Relaxed structures from a DFT study of the reaction N-H* + N-Al(NH2)2* → (N)2Al(NH2)* + NH3 (condensation; following N-H* + AlMe3 → N-AlMe2* + CH4 and then N-AlMe2* + NH3 → N-AlMe(NH2)* + CH4 and then N-AlMe(NH2)* + NH3 → N-Al(NH2)2* + CH4; the grafted Al is bonded to one N and one NH2 of the surface) on AlN(10-10), with one NH2 on each top Al and one H on each top N

They can include metastable forms, forms that only their symmetry keeps from distorting, and reference structures, such as a clean host or a free molecule. Many lattices were held, and may come from another functional. Learned potentials proposed many of the starting structures, and made any amorphous part.

A slab (49 Al, 1 C, 40 H and 61 N atoms), relaxed in r2SCAN+rVV10 with the first 72 atoms held:
151
Lattice="10.556 0 0 -4.6852 8.7729 0 0 0 27.5" pbc="T T F"
H 1.182 0.505 6
H 3.919 1.971 6
H 6.657 3.428 6
H -1.161 4.895 6
H 1.577 6.352 6
H 4.315 7.818 6
H 2.739 0.37 6.476
H 5.476 1.83 6.475
H 8.215 3.294 6.476
H 0.396 4.754 6.476
H 3.135 6.218 6.476
H 5.872 7.679 6.476
N 1.778 0.233 6.77
N 4.515 1.695 6.77
N 7.253 3.156 6.771
N -0.566 4.62 6.77
N 2.173 6.081 6.771
N 4.91 7.544 6.77
H 8.093 1.277 7.665
H 0.274 2.738 7.665
H 3.012 4.201 7.665
H 5.75 5.662 7.665
H -2.068 7.125 7.665
H 0.67 8.586 7.665
Al 1.391 0.721 8.49
Al 4.128 2.183 8.49
Al 6.866 3.645 8.49
Al -0.952 5.107 8.49
Al 1.786 6.569 8.49
Al 4.524 8.031 8.49
N 8.298 0.921 8.607
N 0.48 2.384 8.607
N 3.218 3.846 8.607
N 5.956 5.308 8.607
N -1.863 6.77 8.607
N 0.875 8.232 8.607
N 3.023 0.95 9.423
N 5.761 2.412 9.423
N -2.057 3.875 9.423
N 0.681 5.337 9.423
N 3.418 6.799 9.423
N -4.4 8.261 9.423
Al 6.633 0.752 9.457
Al 9.371 2.214 9.457
Al 1.553 3.676 9.457
Al 4.29 5.138 9.457
Al 7.028 6.6 9.457
Al -0.79 8.062 9.457
Al 0.003 0.001 11.213
N 6.924 0.212 11.232
Al 2.741 1.463 11.213
N -0.894 1.674 11.232
Al 5.479 2.925 11.213
N 1.843 3.136 11.232
Al -2.339 4.387 11.213
N 4.581 4.598 11.232
Al 0.398 5.849 11.213
N -3.237 6.06 11.232
Al 3.136 7.311 11.213
N -0.499 7.522 11.232
Al 5.278 0.001 12.131
N 1.648 0.213 12.116
Al 8.016 1.463 12.131
N 4.386 1.676 12.116
Al 0.198 2.925 12.131
N 7.124 3.138 12.116
Al 2.936 4.387 12.131
N -0.694 4.6 12.116
Al 5.673 5.849 12.131
N 2.043 6.062 12.116
Al -2.145 7.311 12.131
N 4.781 7.524 12.116
Al 1.368 0.732 13.902
N 8.294 0.943 13.916
Al 4.109 2.193 13.9
N 0.476 2.407 13.92
Al 6.847 3.658 13.903
N 3.214 3.868 13.918
Al -0.967 5.122 13.909
N 5.95 5.33 13.919
Al 1.765 6.579 13.91
N -1.867 6.791 13.915
Al 4.497 8.04 13.906
N 0.873 8.253 13.919
Al 6.654 0.727 14.816
N 3.019 0.939 14.792
Al -1.174 2.197 14.814
N 5.756 2.401 14.796
Al 1.567 3.662 14.817
N -2.061 3.872 14.799
Al 4.302 5.121 14.818
N 0.677 5.334 14.818
Al -3.511 6.581 14.816
N 3.406 6.793 14.819
Al -0.774 8.033 14.816
N 6.143 8.251 14.793
Al 10.532 0.025 16.56
N 6.933 0.204 16.611
Al 2.725 1.493 16.558
N 9.644 1.674 16.602
Al 5.459 2.953 16.562
N 1.845 3.15 16.603
Al -2.344 4.42 16.574
N 4.58 4.609 16.606
Al 0.426 5.859 16.619
N -3.223 6.074 16.605
Al 3.098 7.293 16.614
N -0.49 7.508 16.606
N 1.646 0.202 17.375
N 4.398 1.647 17.404
N 7.123 3.137 17.395
N -0.683 4.564 17.431
N 4.79 7.502 17.425
Al 8.004 1.472 17.53
Al 0.214 2.883 17.523
Al 2.943 4.386 17.539
Al 5.702 5.824 17.528
Al -2.135 7.326 17.535
Al 0.597 8.761 17.479
N 2.045 6.058 17.56
H 1.444 0.585 18.311
H 4.159 2.016 18.339
H 6.894 3.503 18.332
H -0.785 4.861 18.411
H 4.654 7.782 18.399
N 0.552 2.344 19.226
N 3.342 3.757 19.22
N 6.087 5.284 19.235
N 8.054 1.217 19.334
N -1.876 7.134 19.322
N 0.894 8.249 19.263
Al 1.791 6.531 19.407
H 4.291 3.926 19.539
H 7 5.608 19.549
H 6.153 0.202 19.702
H 1.456 2.373 19.677
H -0.027 8.186 19.712
H -0.151 1.943 19.83
H -1.246 6.461 19.76
H 8.419 0.442 19.868
H 8.038 2.031 19.937
H 2.729 3.94 20.006
H 0.521 4.417 20.016
H 5.44 5.465 19.992
H -2.566 7.448 19.992
N 0.533 5.425 20.172
H 4.276 7.28 20.275
C 3.321 6.879 20.634
H 0.375 5.561 21.166
H 3.575 5.956 21.17
H 2.969 7.582 21.404

A slab (49 Al, 1 C, 40 H and 61 N atoms), relaxed in r2SCAN+rVV10 with the first 72 atoms held:
151
Lattice="10.556 0 0 -4.6852 8.7729 0 0 0 27.5" pbc="T T F"
H 1.182 0.505 6
H 3.92 1.971 6
H 6.657 3.428 6
H -1.161 4.895 6
H 1.577 6.352 6
H 4.315 7.818 6
H 2.739 0.37 6.476
H 5.476 1.83 6.475
H 8.215 3.294 6.476
H 0.396 4.754 6.476
H 3.135 6.218 6.476
H 5.872 7.679 6.476
N 1.778 0.233 6.77
N 4.515 1.695 6.77
N 7.253 3.156 6.77
N -0.566 4.62 6.77
N 2.173 6.081 6.771
N 4.91 7.544 6.77
H 8.093 1.277 7.665
H 0.274 2.738 7.665
H 3.012 4.201 7.665
H 5.75 5.662 7.665
H -2.068 7.125 7.665
H 0.67 8.586 7.665
Al 1.391 0.721 8.49
Al 4.128 2.183 8.49
Al 6.866 3.645 8.49
Al -0.952 5.107 8.49
Al 1.786 6.569 8.49
Al 4.524 8.031 8.49
N 8.298 0.921 8.608
N 0.48 2.384 8.607
N 3.218 3.846 8.607
N 5.956 5.308 8.607
N -1.863 6.77 8.607
N 0.875 8.232 8.607
N 3.023 0.95 9.423
N 5.761 2.412 9.423
N -2.057 3.875 9.423
N 0.681 5.337 9.423
N 3.418 6.799 9.423
N -4.4 8.261 9.423
Al 6.633 0.752 9.457
Al 9.371 2.214 9.457
Al 1.553 3.676 9.457
Al 4.29 5.138 9.457
Al 7.028 6.6 9.457
Al -0.79 8.062 9.457
Al 0.003 0.001 11.213
N 6.924 0.212 11.232
Al 2.741 1.463 11.213
N -0.894 1.674 11.232
Al 5.479 2.925 11.213
N 1.844 3.136 11.232
Al -2.339 4.387 11.213
N 4.581 4.598 11.232
Al 0.398 5.849 11.213
N -3.237 6.06 11.232
Al 3.136 7.311 11.213
N -0.499 7.522 11.232
Al 5.278 0.001 12.131
N 1.648 0.214 12.116
Al 8.016 1.463 12.131
N 4.386 1.676 12.116
Al 0.198 2.925 12.131
N 7.124 3.138 12.116
Al 2.936 4.387 12.131
N -0.694 4.6 12.116
Al 5.673 5.849 12.131
N 2.043 6.062 12.116
Al -2.145 7.311 12.131
N 4.781 7.524 12.116
Al 1.368 0.732 13.903
N 8.294 0.943 13.916
Al 4.108 2.194 13.9
N 0.475 2.408 13.92
Al 6.847 3.658 13.904
N 3.214 3.868 13.918
Al -0.967 5.122 13.909
N 5.949 5.331 13.92
Al 1.765 6.58 13.91
N -1.867 6.792 13.915
Al 4.497 8.04 13.907
N 0.872 8.253 13.92
Al 6.653 0.728 14.817
N 3.019 0.94 14.792
Al 9.381 2.198 14.815
N 5.755 2.402 14.796
Al 1.567 3.663 14.818
N -2.061 3.873 14.8
Al 4.301 5.122 14.818
N 0.676 5.335 14.818
Al -3.511 6.582 14.817
N 3.406 6.794 14.819
Al -0.774 8.034 14.816
N 6.143 8.252 14.794
Al 10.531 0.026 16.562
N 6.932 0.206 16.611
Al 2.724 1.494 16.559
N 9.643 1.675 16.602
Al 5.458 2.954 16.563
N 1.844 3.151 16.604
Al -2.345 4.42 16.574
N 4.579 4.61 16.606
Al 0.425 5.86 16.62
N -3.223 6.075 16.605
Al 3.098 7.295 16.614
N -0.491 7.509 16.606
N 1.645 0.204 17.377
N 4.396 1.649 17.405
N 7.121 3.139 17.395
N -0.685 4.566 17.432
N 4.789 7.504 17.426
Al 8.003 1.475 17.53
Al 0.212 2.886 17.524
Al 2.942 4.388 17.539
Al 5.701 5.826 17.526
Al -2.136 7.327 17.535
Al 0.596 8.763 17.479
N 2.044 6.06 17.56
H 1.443 0.589 18.312
H 4.157 2.019 18.339
H 6.892 3.507 18.332
H -0.786 4.864 18.412
H 4.653 7.783 18.4
N 0.559 2.344 19.224
N 3.344 3.759 19.219
N 6.086 5.287 19.234
N 8.055 1.225 19.336
N -1.877 7.13 19.32
N 0.895 8.252 19.263
Al 1.791 6.534 19.407
H 4.295 3.928 19.534
H 6.996 5.618 19.548
H 6.159 0.204 19.7
H 1.464 2.391 19.671
H -0.023 8.191 19.715
H -0.142 1.964 19.844
H -1.244 6.46 19.76
H 8.438 0.461 19.873
H 8.028 2.044 19.933
H 2.736 3.948 20.008
H 0.524 4.421 20.019
H 5.436 5.468 19.989
H -2.559 7.454 19.993
N 0.533 5.428 20.174
H 4.274 7.286 20.28
C 3.32 6.88 20.636
H 0.377 5.564 21.169
H 3.578 5.956 21.169
H 2.964 7.578 21.409

A slab (49 Al, 1 C, 40 H and 61 N atoms), relaxed in r2SCAN+rVV10 with the first 72 atoms held:
151
Lattice="10.556 0 0 -4.6852 8.7729 0 0 0 27.5" pbc="T T F"
H 1.182 0.505 6
H 3.92 1.971 6
H 6.657 3.428 6
H -1.161 4.895 6
H 1.577 6.352 6
H 4.315 7.818 6
H 2.739 0.37 6.476
H 5.477 1.83 6.475
H 8.215 3.294 6.476
H 0.396 4.754 6.476
H 3.135 6.218 6.476
H 5.872 7.679 6.476
N 1.778 0.233 6.77
N 4.515 1.695 6.77
N 7.253 3.157 6.771
N -0.566 4.62 6.77
N 2.173 6.081 6.771
N 4.91 7.544 6.77
H 8.093 1.277 7.665
H 0.274 2.738 7.665
H 3.012 4.201 7.665
H 5.75 5.662 7.665
H -2.068 7.125 7.665
H 0.67 8.586 7.665
Al 1.391 0.721 8.49
Al 4.128 2.183 8.49
Al 6.866 3.645 8.49
Al -0.952 5.107 8.49
Al 1.786 6.569 8.49
Al 4.524 8.032 8.49
N 8.298 0.921 8.608
N 0.48 2.384 8.607
N 3.218 3.846 8.607
N 5.956 5.308 8.607
N -1.863 6.77 8.607
N 0.875 8.232 8.607
N 3.023 0.95 9.423
N 5.761 2.412 9.423
N -2.057 3.875 9.423
N 0.681 5.337 9.423
N 3.419 6.799 9.423
N -4.4 8.261 9.423
Al 6.633 0.752 9.457
Al 9.371 2.214 9.457
Al 1.553 3.676 9.457
Al 4.291 5.138 9.457
Al 7.028 6.6 9.457
Al -0.79 8.063 9.457
Al 0.003 0.001 11.213
N 6.924 0.212 11.232
Al 2.741 1.463 11.213
N -0.894 1.674 11.232
Al 5.479 2.925 11.213
N 1.844 3.136 11.232
Al -2.339 4.387 11.213
N 4.581 4.598 11.232
Al 0.398 5.849 11.213
N -3.237 6.06 11.232
Al 3.136 7.311 11.213
N -0.499 7.523 11.232
Al 5.278 0.001 12.131
N 1.648 0.214 12.116
Al 8.016 1.463 12.131
N 4.386 1.676 12.116
Al 0.198 2.925 12.131
N 7.124 3.138 12.116
Al 2.936 4.387 12.131
N -0.694 4.6 12.116
Al 5.673 5.849 12.131
N 2.043 6.062 12.116
Al -2.145 7.311 12.131
N 4.781 7.524 12.116
Al 1.37 0.731 13.909
N 8.294 0.944 13.916
Al 4.109 2.193 13.904
N 0.477 2.405 13.918
Al 6.846 3.655 13.906
N 3.215 3.867 13.916
Al -0.97 5.12 13.906
N 5.954 5.33 13.917
Al 1.766 6.579 13.908
N -1.866 6.793 13.915
Al 4.5 8.042 13.908
N 0.872 8.253 13.919
Al 6.653 0.727 14.819
N 3.022 0.942 14.805
Al -1.17 2.191 14.817
N 5.754 2.4 14.806
Al 1.567 3.658 14.812
N -2.061 3.867 14.801
Al 4.305 5.123 14.81
N 0.673 5.33 14.807
Al -3.511 6.584 14.813
N 3.41 6.794 14.81
Al -0.773 8.037 14.817
N 6.144 8.254 14.806
Al 10.529 0.016 16.585
N 6.935 0.215 16.607
Al 2.73 1.48 16.58
N 9.653 1.675 16.607
Al 5.463 2.942 16.579
N 1.851 3.138 16.6
Al -2.345 4.419 16.569
N 4.587 4.598 16.594
Al 0.422 5.875 16.599
N -3.219 6.073 16.598
Al 3.098 7.304 16.606
N -0.499 7.516 16.603
N 1.643 0.202 17.408
N 7.129 3.14 17.415
N -0.677 4.576 17.419
N 4.782 7.493 17.432
Al 8.013 1.466 17.535
N 4.407 1.632 17.45
Al 0.217 2.892 17.524
Al 2.928 4.416 17.469
Al 5.702 5.826 17.513
N 2.034 6.064 17.497
Al -2.134 7.322 17.535
Al 0.624 8.716 17.516
H 1.482 0.594 18.349
H 4.23 1.961 18.405
H 6.901 3.472 18.362
H -0.827 4.859 18.391
H 4.597 7.679 18.429
N 0.521 2.312 19.233
N 6.014 5.312 19.247
N 8.084 1.153 19.324
N 3.11 4.24 19.296
N -1.88 7.101 19.318
N 0.992 8.118 19.253
Al 1.926 6.283 19.443
H 6.976 5.489 19.528
H -0.25 1.752 19.59
H 4.069 4.282 19.638
H 6.298 0.049 19.668
H 8.461 0.319 19.761
H 2.641 3.488 19.786
H -1.26 6.474 19.81
H 0.123 8.09 19.788
H 5.452 5.828 19.919
H 8.125 1.921 19.982
H 0.732 2.982 19.963
H -2.578 7.431 19.973
H -0.25 4.808 20.334
N 3.402 6.977 20.352
C 0.599 5.414 20.676
H 3.849 6.276 20.936
H 3.147 7.717 21.002
H 1.174 4.749 21.335
H 0.177 6.18 21.342

A slab (49 Al, 1 C, 40 H and 61 N atoms), relaxed in r2SCAN+rVV10 with the first 72 atoms held:
151
Lattice="10.556 0 0 -4.6852 8.7729 0 0 0 27.5" pbc="T T F"
H 1.182 0.505 6
H 3.919 1.971 6
H 6.657 3.428 6
H -1.161 4.895 6
H 1.577 6.352 6
H 4.315 7.818 6
H 2.739 0.37 6.476
H 5.476 1.83 6.475
H 8.215 3.294 6.476
H 0.396 4.754 6.476
H 3.135 6.218 6.476
H 5.872 7.679 6.476
N 1.778 0.233 6.77
N 4.515 1.695 6.77
N 7.253 3.156 6.771
N -0.566 4.62 6.77
N 2.173 6.081 6.771
N 4.91 7.544 6.77
H 8.093 1.277 7.665
H 0.274 2.738 7.665
H 3.012 4.201 7.665
H 5.75 5.662 7.665
H -2.068 7.125 7.665
H 0.67 8.586 7.665
Al 1.391 0.721 8.49
Al 4.128 2.183 8.49
Al 6.866 3.645 8.49
Al -0.952 5.107 8.49
Al 1.786 6.569 8.49
Al 4.524 8.031 8.49
N 8.298 0.921 8.607
N 0.48 2.384 8.607
N 3.218 3.846 8.607
N 5.956 5.308 8.607
N -1.863 6.77 8.607
N 0.875 8.232 8.607
N 3.023 0.95 9.423
N 5.761 2.412 9.423
N -2.057 3.875 9.423
N 0.681 5.337 9.423
N 3.418 6.799 9.423
N -4.4 8.261 9.423
Al 6.633 0.752 9.457
Al 9.371 2.214 9.457
Al 1.553 3.676 9.457
Al 4.29 5.138 9.457
Al 7.028 6.6 9.457
Al -0.79 8.062 9.457
Al 0.003 0.001 11.213
N 6.924 0.212 11.232
Al 2.741 1.463 11.213
N -0.894 1.674 11.232
Al 5.479 2.925 11.213
N 1.843 3.136 11.232
Al -2.339 4.387 11.213
N 4.581 4.598 11.232
Al 0.398 5.849 11.213
N -3.237 6.06 11.232
Al 3.136 7.311 11.213
N -0.499 7.522 11.232
Al 5.278 0.001 12.131
N 1.648 0.213 12.116
Al 8.016 1.463 12.131
N 4.386 1.676 12.116
Al 0.198 2.925 12.131
N 7.124 3.138 12.116
Al 2.936 4.387 12.131
N -0.694 4.6 12.116
Al 5.673 5.849 12.131
N 2.043 6.062 12.116
Al -2.145 7.311 12.131
N 4.781 7.524 12.116
Al 1.368 0.732 13.905
N 8.294 0.944 13.917
Al 4.109 2.194 13.9
N 0.476 2.407 13.919
Al 6.847 3.657 13.903
N 3.213 3.868 13.917
Al -0.966 5.123 13.907
N 5.95 5.331 13.919
Al 1.765 6.581 13.91
N -1.867 6.792 13.915
Al 4.497 8.041 13.909
N 0.87 8.253 13.92
Al 6.653 0.726 14.817
N 3.019 0.94 14.796
Al -1.173 2.195 14.817
N 5.756 2.402 14.792
Al 1.566 3.662 14.818
N -2.058 3.873 14.794
Al 4.3 5.123 14.817
N 0.676 5.336 14.818
Al -3.513 6.586 14.814
N 3.405 6.793 14.817
Al -0.775 8.035 14.816
N 6.143 8.255 14.8
Al 10.529 0.022 16.575
N 6.932 0.198 16.607
Al 2.724 1.494 16.562
N 9.643 1.672 16.605
Al 5.458 2.955 16.558
N 1.837 3.146 16.605
Al -2.349 4.423 16.561
N 4.571 4.608 16.603
Al 0.429 5.87 16.614
N -3.225 6.08 16.602
Al 3.108 7.292 16.619
N -0.498 7.513 16.61
N 1.645 0.214 17.396
N 4.4 1.65 17.405
N 7.131 3.133 17.374
N -0.685 4.58 17.426
N 4.799 7.495 17.431
Al 7.997 1.465 17.535
Al 0.202 2.89 17.526
Al 2.932 4.382 17.538
Al 5.699 5.817 17.524
Al -2.147 7.329 17.532
Al 0.6 8.764 17.48
N 2.042 6.059 17.56
H 1.466 0.61 18.332
H 4.223 2.057 18.338
H 6.923 3.517 18.308
H -0.843 4.851 18.399
H 4.606 7.739 18.412
N 0.435 2.269 19.233
N 3.232 3.698 19.219
N 5.961 5.226 19.224
N 8.015 1.144 19.321
N -1.966 7.145 19.336
N 0.868 8.237 19.264
Al 1.791 6.534 19.407
H -0.343 1.689 19.542
H 2.562 3.002 19.533
H 6.128 0.193 19.703
H 5.419 4.503 19.674
H -0.05 8.171 19.713
H 8.237 0.249 19.76
H 6.666 5.6 19.842
H -1.532 6.41 19.876
H -2.622 7.628 19.938
H 8.135 1.896 19.987
H 0.64 2.907 19.992
H 3.417 4.305 20.008
H 4.251 6.406 20.019
N 3.413 6.968 20.165
H -0.204 4.874 20.27
C 0.656 5.449 20.632
H 1.283 4.729 21.171
H 3.386 7.186 21.157
H 0.259 6.128 21.403

A slab (49 Al, 39 H and 62 N atoms), relaxed in r2SCAN+rVV10 with the first 72 atoms held:
150
Lattice="10.556 0 0 -4.6852 8.7729 0 0 0 27.5" pbc="T T F"
H 1.182 0.505 6
H 3.919 1.971 6
H 6.657 3.428 6
H -1.161 4.895 6
H 1.577 6.352 6
H 4.315 7.818 6
H 2.739 0.37 6.476
H 5.476 1.83 6.475
H 8.215 3.294 6.476
H 0.396 4.754 6.476
H 3.135 6.218 6.476
H 5.872 7.679 6.476
N 1.778 0.233 6.77
N 4.515 1.695 6.77
N 7.253 3.156 6.77
N -0.566 4.62 6.77
N 2.173 6.081 6.771
N 4.91 7.544 6.77
H 8.093 1.277 7.665
H 0.274 2.738 7.665
H 3.012 4.201 7.665
H 5.75 5.662 7.665
H -2.068 7.125 7.665
H 0.67 8.586 7.665
Al 1.391 0.721 8.49
Al 4.128 2.183 8.49
Al 6.866 3.645 8.49
Al -0.952 5.107 8.49
Al 1.786 6.569 8.49
Al 4.524 8.031 8.49
N 8.298 0.921 8.607
N 0.48 2.384 8.607
N 3.218 3.846 8.607
N 5.956 5.308 8.607
N -1.863 6.77 8.607
N 0.875 8.232 8.607
N 3.023 0.95 9.423
N 5.761 2.412 9.423
N -2.057 3.875 9.423
N 0.681 5.337 9.423
N 3.418 6.799 9.423
N -4.4 8.261 9.423
Al 6.633 0.752 9.457
Al 9.371 2.214 9.457
Al 1.553 3.676 9.457
Al 4.29 5.138 9.457
Al 7.028 6.6 9.457
Al -0.79 8.062 9.457
Al 0.003 0.001 11.213
N 6.924 0.212 11.232
Al 2.741 1.463 11.213
N -0.894 1.674 11.232
Al 5.479 2.925 11.213
N 1.843 3.136 11.232
Al -2.339 4.387 11.213
N 4.581 4.598 11.232
Al 0.398 5.849 11.213
N -3.237 6.06 11.232
Al 3.136 7.311 11.213
N -0.499 7.522 11.232
Al 5.278 0.001 12.131
N 1.648 0.213 12.116
Al 8.016 1.463 12.131
N 4.386 1.676 12.116
Al 0.198 2.925 12.131
N 7.124 3.138 12.116
Al 2.936 4.387 12.131
N -0.694 4.6 12.116
Al 5.673 5.849 12.131
N 2.043 6.062 12.116
Al -2.145 7.311 12.131
N 4.781 7.524 12.116
Al 1.368 0.732 13.904
N 8.293 0.943 13.915
Al 4.109 2.193 13.9
N 0.475 2.407 13.919
Al 6.849 3.658 13.905
N 3.213 3.867 13.917
Al -0.967 5.122 13.908
N 5.95 5.329 13.92
Al 1.766 6.58 13.909
N -1.867 6.791 13.915
Al 4.499 8.04 13.908
N 0.871 8.252 13.919
Al 6.653 0.727 14.815
N 3.02 0.94 14.796
Al 9.381 2.195 14.815
N 5.756 2.402 14.794
Al 1.566 3.661 14.817
N -2.058 3.875 14.803
Al 4.3 5.121 14.818
N 0.677 5.335 14.816
Al -3.513 6.582 14.814
N 3.408 6.793 14.813
Al -0.775 8.034 14.816
N 6.146 8.253 14.799
Al 10.531 0.02 16.572
N 6.93 0.198 16.604
Al 2.726 1.494 16.562
N 9.641 1.667 16.599
Al 5.459 2.954 16.561
N 1.838 3.143 16.602
Al -2.339 4.424 16.579
N 4.567 4.603 16.607
Al 0.426 5.864 16.613
N -3.227 6.076 16.604
Al 3.111 7.295 16.61
N -0.5 7.511 16.61
N 1.645 0.216 17.398
N 4.401 1.649 17.41
N 7.131 3.132 17.38
N -0.676 4.578 17.439
N 4.801 7.494 17.429
Al 7.997 1.461 17.532
Al 0.199 2.886 17.518
Al 2.925 4.383 17.538
Al 5.697 5.813 17.523
N 2.046 6.064 17.545
Al -2.149 7.326 17.53
Al 0.599 8.762 17.478
H 1.485 0.599 18.342
H 4.213 2.048 18.344
H 6.927 3.5 18.319
H -0.728 4.843 18.433
H 4.607 7.741 18.408
N 0.426 2.263 19.233
N 3.17 3.71 19.229
N 5.928 5.242 19.235
N 7.992 1.129 19.318
N -1.957 7.131 19.333
N 0.838 8.218 19.266
Al 1.789 6.542 19.376
H -0.306 1.603 19.491
H 2.493 3.013 19.535
H 6.054 0.184 19.737
H 8.196 0.227 19.748
H 5.414 4.484 19.661
H -0.104 8.116 19.665
H 6.673 5.563 19.835
H -1.545 6.325 19.788
H 8.185 1.872 19.978
H 0.419 2.968 19.962
H 3.409 4.286 20.026
H 4.24 6.402 20.024
H -2.637 7.554 19.954
N 3.39 6.946 20.175
N 0.57 5.486 20.284
H 0.992 4.677 20.728
H 0.095 5.981 21.035
H 3.356 7.168 21.165

A slab (49 Al, 39 H and 62 N atoms), relaxed in r2SCAN+rVV10 with the first 72 atoms held:
150
Lattice="10.556 0 0 -4.6852 8.7729 0 0 0 27.5" pbc="T T F"
H 1.182 0.505 6
H 3.919 1.971 6
H 6.657 3.428 6
H -1.161 4.895 6
H 1.577 6.352 6
H 4.315 7.818 6
H 2.739 0.37 6.476
H 5.476 1.83 6.475
H 8.215 3.294 6.476
H 0.396 4.754 6.476
H 3.135 6.218 6.476
H 5.872 7.679 6.476
N 1.778 0.233 6.77
N 4.515 1.695 6.77
N 7.253 3.156 6.77
N -0.566 4.62 6.77
N 2.173 6.081 6.771
N 4.91 7.544 6.77
H 8.093 1.277 7.665
H 0.274 2.738 7.665
H 3.012 4.201 7.665
H 5.75 5.662 7.665
H -2.068 7.125 7.665
H 0.67 8.586 7.665
Al 1.391 0.721 8.49
Al 4.128 2.183 8.49
Al 6.866 3.645 8.49
Al -0.952 5.107 8.49
Al 1.786 6.569 8.49
Al 4.524 8.031 8.49
N 8.298 0.921 8.607
N 0.48 2.384 8.607
N 3.218 3.846 8.607
N 5.956 5.308 8.607
N -1.863 6.77 8.607
N 0.875 8.232 8.607
N 3.023 0.95 9.423
N 5.761 2.412 9.423
N -2.057 3.875 9.423
N 0.681 5.337 9.423
N 3.418 6.799 9.423
N -4.4 8.261 9.423
Al 6.633 0.752 9.457
Al 9.371 2.214 9.457
Al 1.553 3.676 9.457
Al 4.29 5.138 9.457
Al 7.028 6.6 9.457
Al -0.79 8.062 9.457
Al 0.003 0.001 11.213
N 6.924 0.212 11.232
Al 2.741 1.463 11.213
N -0.894 1.674 11.232
Al 5.479 2.925 11.213
N 1.843 3.136 11.232
Al -2.339 4.387 11.213
N 4.581 4.598 11.232
Al 0.398 5.849 11.213
N -3.237 6.06 11.232
Al 3.136 7.311 11.213
N -0.499 7.522 11.232
Al 5.278 0.001 12.131
N 1.648 0.213 12.116
Al 8.016 1.463 12.131
N 4.386 1.676 12.116
Al 0.198 2.925 12.131
N 7.124 3.138 12.116
Al 2.936 4.387 12.131
N -0.694 4.6 12.116
Al 5.673 5.849 12.131
N 2.043 6.062 12.116
Al -2.145 7.311 12.131
N 4.781 7.524 12.116
Al 1.368 0.732 13.904
N 8.294 0.943 13.915
Al 4.109 2.193 13.9
N 0.475 2.407 13.919
Al 6.85 3.658 13.905
N 3.213 3.867 13.917
Al -0.966 5.122 13.908
N 5.95 5.329 13.92
Al 1.767 6.58 13.909
N -1.867 6.791 13.916
Al 4.499 8.041 13.907
N 0.871 8.252 13.919
Al 6.653 0.727 14.814
N 3.02 0.94 14.796
Al 9.381 2.195 14.816
N 5.756 2.402 14.794
Al 1.566 3.66 14.817
N -2.057 3.874 14.803
Al 4.3 5.121 14.817
N 0.677 5.335 14.816
Al -3.513 6.582 14.815
N 3.408 6.793 14.813
Al -0.775 8.034 14.816
N 6.146 8.253 14.799
Al 10.532 0.02 16.572
N 6.93 0.198 16.604
Al 2.726 1.493 16.563
N 9.641 1.667 16.6
Al 5.459 2.954 16.56
N 1.838 3.142 16.603
Al -2.339 4.424 16.579
N 4.568 4.603 16.606
Al 0.427 5.865 16.613
N -3.227 6.075 16.603
Al 3.111 7.295 16.61
N -0.499 7.512 16.61
N 1.646 0.213 17.397
N 4.4 1.65 17.409
N 7.132 3.132 17.379
N -0.675 4.578 17.438
N 4.801 7.493 17.428
Al 7.997 1.46 17.532
Al 0.199 2.886 17.521
Al 2.925 4.383 17.536
Al 5.697 5.812 17.522
N 2.046 6.065 17.545
Al -2.148 7.324 17.53
Al 0.599 8.763 17.477
H 1.481 0.598 18.34
H 4.216 2.049 18.343
H 6.927 3.499 18.319
H -0.727 4.844 18.432
H 4.611 7.745 18.407
N 0.424 2.255 19.233
N 3.17 3.715 19.23
N 5.928 5.239 19.233
N 7.991 1.128 19.318
N -1.955 7.126 19.333
N 0.837 8.218 19.265
Al 1.791 6.543 19.374
H -0.325 1.616 19.496
H 2.499 3.015 19.537
H 6.051 0.183 19.739
H 5.415 4.479 19.659
H -0.105 8.113 19.663
H 8.194 0.226 19.752
H 6.681 5.553 19.83
H -1.53 6.324 19.783
H -2.657 7.52 19.949
H 8.169 1.871 19.982
H 0.451 2.951 19.969
H 3.405 4.297 20.025
H 4.245 6.402 20.018
N 3.392 6.94 20.175
N 0.569 5.491 20.283
H 0.986 4.678 20.724
H 0.094 5.985 21.035
H 3.359 7.15 21.167
